First-principles data

| compound | symmetry | theory | bulk modulus K [GPa] |
|---|---|---|---|
| TiMoN2 | P-3m1 | SevenNet-l3i5 (machine-learned potential) | 268 |
| Nb2VB3 | I4/mmm | DFT-LDA | 254 |
| Sn2SiGeO8 | I-4 | SevenNet-0+D3(BJ) (machine-learned potential) | 192 |
| MnFe2Co2Ni7 | P2/m | MEAM (force field) | 188 |
| ordered Al0.75Ga0.25F3 | Im-3m | PET-MAD-S 1.6 (machine-learned potential) | 129 |
| Mg2GeSiO6 | R3 | rigid-ion Morse (force field) | 194 |
| L10 AgPd | P4/mmm | GGA-PBEsol | 158 |
| Al2Ga4P3As3 | P1 | r²SCAN | 81 |
| Cd4S2TeSe | Pm | PET-OMAD-S (machine-learned potential) | 52 |
| MgCd2ZnO4 | P3m1 | GGA-PBEsol | 112 |
| PtCuAl3 | P3m1 | PET-MAD-S 1.6 (machine-learned potential) | 125 |
| Ga5AlP5As | Pm | PET-MAD-S 1.6+D3(BJ) (machine-learned potential) | 79 |
| Fe2CoNiB4 | Pm | SevenNet-l3i5 (machine-learned potential) | 231 |
| TiWMoNi | F-43m | SevenNet-0 (machine-learned potential) | 220 |
| Fe3NiB2 | Fmm2 | PET-OMat-S (machine-learned potential) | 221 |
| Ca2MgNi3H9 | P-3m1 | MACE-MPA-0 (machine-learned potential) | 94 |